Crystal & Symmetry & Functional & Average volume per atom [Å^3/atom] \\
\hline
HfCuZn intermetallic & P-6m2, #187 & r²SCAN & 15.7 \\
ScHf intermetallic & P-6m2, #187 & r²SCAN & 23.2 \\
La2AgSn8 & P4/mmm & r²SCAN & 27.4 \\
potassium technetium oxide (K$_5$TcO$_6$) & C2/m, #12 & r²SCAN & 16.4 \\
As2 C2 Nb3 Ti1 & P3m1, #156 & r²SCAN & 14.1 \\
Co1 Cu2 Dy1 O7 Ra2 & Pmmm, #47 & r2SCAN+U & 14.0 \\
barium gold arsenide (Ba$_6$Au$_2$As) & Pnnm, #58 & r²SCAN & 49.9 \\
Sc$_3$TaAl$_8$ intermetallic & R3m, #160 & r²SCAN & 17.2 \\
chromium hafnium telluride (CrHf$_3$Te$_8$) & R-3m, #166 & r2SCAN+rVV10 & 30.5 \\
Sc$_2$ZrPt$_2$ intermetallic & P4/mbm, #127 & r²SCAN & 19.7 \\
barium copper antimonide (Ba$_3$Cu$_4$Sb$_4$) & C2/m, #12 & r2SCAN+rVV10 & 26.3 \\
strontium cobalt palladium oxide (SrCo$_3$Pd$_4$O$_{12}$) & Im-3, #204 & r2SCAN+U & 10.7 \\
rubidium magnesium hydride (Rb$_4$Mg$_3$H$_{10}$) & I4/mmm, #139 & r²SCAN & 15.2 \\
RaNp2F11 & Ibam & r2SCAN+U & 20.6 \\
HfCo$_6$Al$_5$ intermetallic & Cmmm, #65 & r²SCAN & 12.2 \\
lithium cadmium iridium fluoride (Li$_2$CdIrF$_8$) & Cmmm, #65 & r²SCAN & 12.2 \\
Nb3 O24 P6 Y1 & R3, #146 & r²SCAN & 14.7 \\
As1 Ba8 Cl4 P3 & R-3m, #166 & r2SCAN+rVV10 & 35.1 \\
strontium manganese chloride (SrMnCl$_6$) & C2/c, #15 & r2SCAN+U+rVV10 & 24.3 \\
CoRuZnGa intermetallic & I-4m2, #119 & r²SCAN & 13.0 \\
Ba1 O6 S2 Sr1 & C2/c, #15 & r²SCAN & 15.9 \\
indium rhodium telluride (InRh$_3$Te$_5$) & P2/m, #10 & r²SCAN & 23.5 \\
Ca4SnTe5 & I4/mmm & r2SCAN+rVV10 & 32.0 \\
La1 Ni4 Si2 Sr1 & P-6m2 & r²SCAN & 17.9 \\